{"formula": "fully strained Si0.5Ge0.5 epilayer on (001)-oriented silicon", "case": "Ge atom (bonded to 1 Si at 2.41 Å and 2 Ge at 2.46 to 2.53 Å; 2.0 Å from the defect's centre; 4.8 Å into the Si0.5Ge0.5 from the interface) at a Ge vacancy (charge -1; spin moment 1 μB; 3.5 Å into the Si0.5Ge0.5 from the interface) in a stack", "xc": "r2SCAN ΔSCF on HSE06 geometries", "remark": "atoms' shifts narrowly missed their lab check; one small model of the interface; the mean of any spin-split line", "Ge 2p binding energy shift referenced to the average in the interior of defect-free Si0.5Ge0.5 [eV]": -0.77}
{"formula": "gas-phase proton-transfer reaction MoH(O)2Cl + H2 → MoH2(O)2 + HCl", "xc": "ωB97X-D3(BJ)", "Mo–H internuclear separation for the new bond in the first-listed product [Å]": 1.72, "Mayer bond index for the Mo-H bond formed in the first product": 0.94, "Hirshfeld charge q(Mo) in the first product [e]": 0.86, "d(H–Cl) of the new bond in the second product [Å]": 1.28, "Mayer bond order (MBO) of the newly formed H–Cl bond in the second product": 0.99}
{"formula": "gas-phase abstraction Ni(EtCp)2 + CH3 → Ni(cyclo[C(CHCH3)CHCHCHCH])(EtCp) + CH4", "xc": "r2SCAN-D4//ωB97X-D3(BJ)", "remark": "the same calculation in ωB97M-V missed its lab check on activation energies; spin-contaminated; part of the path wasn't followed, so the barrier may be higher", "activation enthalpy at 298 K relative to the separated reactants on the doublet surface [kJ/mol]": 5.4}
{"formula": "interstitial F at the coincidence interface of IrAl(110) with O-terminated α-quartz SiO2(0001)", "case": "one solute atom per 1.27 nm², matched at 10:6 surface cells, rotated by 0°, SiO2 strained by 1.4% and -0.6%", "xc": "RPBE", "remark": "not checked against measurements; an idealized interface, with no sites tried inside the SiO2; the partner has distorted", "segregation energy for the energetically preferred site, interstitial solute in bulk IrAl as reference (negative = stable segregation) [eV]": -5.24}
{"formula": "surface reaction BF3_ads → BF2_ads + F_ads on single-crystal Pt(111)", "xc": "RPBE//rev-vdW-DF2", "transition-state energy referenced to the vapour-phase reactant [eV]": 1.80}
{"formula": "TiSi2", "sg": "Cmcm", "case": "He trapped at a vacancy of Ti, He next to 10 Si, including the vacancy's formation, He taken from He gas, removed Ti referred to the pure element", "xc": "RPBE on rescaled r2SCAN geometries", "remark": "not checked against measurements", "solution energy without ZPE correction [eV]": 3.87, "ZPE-corrected solution energy (ZPE from r2SCAN) [eV]": 3.97}
{"formula": "polar orthorhombic HfO2", "sg": "Pca21, No. 29", "case": "Sc dopant on a Hf site (Sc_Hf), charge +1, spin 1, about C1 symmetry, nucleus: O with 2 Hf at 2.03 to 2.13 Å and 1 Sc at 2.13 Å, 2.65 Å from the atom with the most spin", "xc": "r2SCAN on HSE06 geometries", "remark": "a lower, rearranged state exists; the electron may be partly the host's own", "¹⁷O quadrupole coupling constant [MHz]": -1.15, "net spin within the atom's Voronoi cell [electrons]": 0.101}
{"formula": "polar orthorhombic (Pca21) HfO2 with Be on 3.12% of the cation sites and compensating vacancies on 1.56% of the O sites", "case": "(111) film at -2% biaxial strain, one quasi-random Hf31BeO63 cell, uniform polarization reversal with the polar and spacer layers swapping roles", "xc": "DFT-r2SCAN", "remark": "not checked against measurements", "polarization switching barrier [meV per formula unit]": 49.6, "E_reversed − E_initial (dopants fixed in place) [meV per formula unit]": -4.5, "spontaneous polarization Ps (half the switched charge along c) [μC/cm2]": 49.7}
{"formula": "MgZnO2 (Pmc21) with Sn on 12.5% of the Mg sites (2.6×10²¹ cm⁻³)", "case": "ordered alloy, periodic array of neutral dopants, at the undoped r2SCAN lattice, no spin-orbit coupling", "xc": "TASK on r2SCAN geometries", "remark": "not checked against measurements; the host is distorted throughout the cell", "doping-induced shift of the lowest sublevel of the split valence band edge [eV]": -0.275, "spectral weight of the lowest sublevel of the split valence band edge [%]": 41, "doping-induced shift of the second-lowest sublevel of the split valence band edge [eV]": 0.141, "spectral weight of the second-lowest VBM-derived level [%]": 41}
{"formula": "amorphous SiO2 surface with OSiMe3 and OH densities of 2.1 and 2.1 nm⁻², respectively", "case": "C atom (in C4H13HfO4; bonded to 3 H and O; C-O 1.40 Å; one of 3 alike) of reacted Hf(OMe)4 (turned into C4H13HfO4 (with H from the slab, on O)), coverage 0.69 per nm²", "xc": "PBEsol ΔSCF on r2SCAN+rVV10 geometries", "remark": "not checked against measurements; one small patch, and a learned potential made the glass; the surface is metastable, as it has a lower form; other products may be lower", "C 1s BE shift referenced to C with 3 H and one O as bonded neighbours in Hf(OMe)4 vapour [eV]": -1.39}
{"formula": "gaseous WOCl", "case": "name: chlorooxotungsten", "xc": "G0W0@ωB97X-D3(BJ)//ωB97X-D3(BJ)", "remark": "not checked against measurements", "ionization energy of occupied level 1, counted from the highest, degenerate levels grouped [eV]": 9.1, "ionization energy of occupied level 2, counted from the highest, degenerate levels grouped [eV]": 9.5, "ionization energy of occupied level 3, counted from the highest, degenerate levels grouped [eV]": 9.8, "ionization energy of occupied level 4, counted from the highest, degenerate levels grouped [eV]": 12.2, "ionization energy of occupied level 5, counted from the highest, degenerate levels grouped [eV]": 12.3, "ionization energy of occupied level 6, counted from the highest, degenerate levels grouped [eV]": 12.4}
{"formula": "clean Cu2O(111)", "case": "surface Cu atom (bonded to O, and to Cl of the adsorbate; 0.6 Å below the adsorbate-free surface's top heavy atom) beside intact adsorbed SiMe3Cl, coverage 0.81 per nm²", "xc": "r2SCAN+rVV10", "remark": "another termination may be more stable; the surface is metastable, as it has a lower form; includes a rearrangement of the slab; at best metastable, as a reacted form is lower", "Cu–O bond length [Å]": 1.88, "Cu(surface)-Cl(adsorbate) bond distance [Å]": 2.21}
{"formula": "elementary step CH3C(CH2)CH2* → CH3C(CH)CH2* + H* on the Al/Cu-terminated θ-CuAl2(101) surface", "xc": "harmonic transition-state theory on r2SCAN+rVV10//rev-vdW-DF2", "remark": "the same calculation in rev-vdW-DF2 missed its lab check on barriers", "log10 of the reverse reaction rate per site in s⁻¹ at unit coverages and 300 °C": 5.0}
{"formula": "ordered Hf0.5Zr0.5O2", "sg": "Pc, No. 7", "case": "W–Sc defect pair (W_Hf–Sc_Hf), polar orthorhombic phase, Hf and Zr in alternate (001) planes, charge +1", "xc": "DFT-r2SCAN", "atoms-in-molecules (AIM) charge of one oxygen atom 0.9 Å from the defect's center [e]": -1.11, "atoms-in-molecules (AIM) charge of one oxygen atom 2.0 Å from the defect's center [e]": -1.31, "atoms-in-molecules (AIM) charge of one oxygen atom 2.3 Å from the defect's center [e]": -1.32, "atoms-in-molecules (AIM) charge of one oxygen atom 2.5 Å from the defect's center [e]": -1.23, "O Bader charge averaged over 2 atoms located 2.6 Å from the center of the defect [e]": -1.27, "atoms-in-molecules (AIM) charge of one oxygen atom 2.9 Å from the defect's center [e]": -1.35}
{"formula": "interstitial H atom beneath the NiAl(100) surface with Al termination", "case": "1.5 H atoms/nm², most stable site 2.15 to 4.3 Å deep", "xc": "RPBE on rescaled rev-vdW-DF2 geometries", "remark": "the same calculation in rev-vdW-DF2 missed its lab check on pure metals", "energy relative to the adsorbed state H* [eV]": 1.33}
{"formula": "Ni2Si", "sg": "Pnma", "case": "P trapped at a vacancy of Si", "xc": "PBEsol on rescaled r2SCAN geometries", "remark": "not checked against measurements; the lowest interstitial has a host atom off its site, which may take a high barrier to reach; in the undisturbed crystal it would dissolve less, bind to vacancies more strongly and perhaps move faster", "common logarithm of the vacancy content per matrix atom that puts half of the P in P–vacancy complexes at 100 °C": -69.2, "common logarithm of the vacancy content per matrix atom that puts half of the P in P–vacancy complexes at 400 °C": -38.7, "common logarithm of the vacancy content per matrix atom that puts half of the P in P–vacancy complexes at 800 °C": -24.5}
{"formula": "GaN", "case": "Rh interstitial (Rh_i), charge +2, spin 1/2, about Cs symmetry, nucleus: Ga with 4 N at 1.92 to 1.96 Å, 3.88 Å from the atom with the most spin", "xc": "PBEsol on HSE06 geometries", "CQ(⁶⁹Ga) [MHz]": 11.6, "net spin within the atom's Voronoi cell [electrons]": 0.011}
{"formula": "ZB GaN containing 8.33% beryllium and 8.33% silicon (cation basis)", "case": "stress-free, one quasi-random Ga40Be4Si4N48 cell", "xc": "r2SCAN+rVV10", "remark": "not checked against measurements", "ΔE vs. wurtzite (B4) [meV per formula unit]": -10.0}
{"formula": "Hf_Ga-doped α-Ga2O3 (R-3c) at 3.12% Ga-site occupancy (1.3×10^21 cm^-3)", "case": "periodic array of neutral dopants, at the undoped r2SCAN lattice, no spin-orbit coupling", "xc": "LAK on r2SCAN geometries", "remark": "the same calculation in HSE06 missed its lab check", "optical effective mass of the undoped host in the rigid-band approximation at the same electron concentration [m_0]": 0.438, "unscreened plasma energy Ep for an equal density of conduction electrons in the frozen band structure of the undoped crystal [eV]": 2.02}
{"formula": "third transition state in the aqueous oxidation of the Si-H bond of Si(SiH3)(CH3)(OH)-H (a cluster model of silicon with carbon) by peracetic acid", "case": "3 further explicit waters, etchant at 1 mol/L, multistep oxidation; at this point: H-O forms, Si-H breaks, O-O breaks and H transfer", "xc": "B3LYP-D4/C-PCM", "Si–H_LG distance (LG: leaving group) [Å]": 1.587, "imaginary frequency (absolute value) [cm^-1]": 547}
{"formula": "an O vacancy holding one H in amorphous InGaZnO4 of low density (5.24 g/cm³)", "case": "mean over sites", "xc": "HSE06 + transition-state theory with r2SCAN prefactors", "remark": "a learned potential made the glass; not checked against measurements", "log10 hopping rate [s⁻¹], metal-bound H to OH, lowest-Ea hop, charge state +1, 100 °C": -3.0, "log10 hopping rate [s⁻¹], metal-bound H to OH, lowest-Ea hop, charge state +1, 250 °C": 1.6}
{"formula": "orthorhombic Sb2Se3", "sg": "Pnma", "case": "Cd on Sb's site, on the 4c site with 6 Se neighbours at a mean 2.95 Å, with the pure elements as reservoirs", "xc": "DFT-HSE06", "remark": "not checked against measurements", "E_form (EF at midgap) [eV]": -0.42, "lowest-formation-energy charge state at midgap [e]": -1, "charge-state +1 formation energy (EF at the VB maximum) [eV]": -0.43, "charge-state -1 formation energy (EF at the VB maximum) [eV]": 0.30}
{"formula": "extra Ir atom in amorphous SiOₓ with x = 1.75", "case": "charge +3, Fermi level at mid-gap, mean over cells' lowest sites", "xc": "HSE06 on r2SCAN geometries", "remark": "not checked against measurements; the glass is a bond-switching model", "solution energy relative to a free Ir atom [eV]": 1.58}
{"formula": "EtSH adsorbed on 4H-SiC(000-1), with one H on each top C atom", "case": "coverage 1.02 per nm², intact", "xc": "HSE06-D3//r2SCAN+rVV10", "remark": "not checked against measurements", "electronic adsorption energy ΔE_ads, exothermic negative [eV]": -0.40}